Simulation summary

| crystal | system | theory | remark | AEA [eV] | first VDE of the corresponding monoanion [eV] |
|---|---|---|---|---|---|
| gaseous HfCp(OMe)2 | name: (cyclopentadienyl)dimethoxohafnium | ωB97M-V//ωB97X-D3(BJ) | not checked against measurements; more diffuse functions might bind the anion more; the ion is at best metastable | -0.01 | 0.03 |